First-principles data

- orthorhombic calcium yttrium oxide Ca2YO3 (#71): phonons alone in PBEsol, at 300 K mean free path of electrons at 300 K 8.8 nm
- tetragonal B1 C2 Y2 (#139): phonons alone in PBEsol, at 300 K mean free path of electrons at 300 K 5.2 nm
- alpha-Ta5Si3 (I4/mcm): the Boltzmann equation for a metal (on r2SCAN's electron-phonon coupling, with PBEsol's spin-orbit correction) mean free path of electrons at 300 K 6.0 nm, phonon-limited resistivity at 300 K 32.25 μΩ cm, resistivity at 300 K of a square wire 8 nm wide in r2SCAN, with any correction for spin-orbit coupling 53.5 μΩ cm, Drude lifetime of the electrons at 300 K in r2SCAN, with any correction for spin-orbit coupling 11.6 fs, ratio of the highest to the lowest resistivity by direction in r2SCAN, with any correction for spin-orbit coupling 1.06, phonon-limited resistivity at 300 K along the best direction in r2SCAN, with any correction for spin-orbit coupling 31.66 μΩ cm [expt.: resistivity 108 μΩ cm]
- In3Se2 (R-3m): phonons alone in PBEsol, at 300 K mean free path of electrons at 300 K 7.9 nm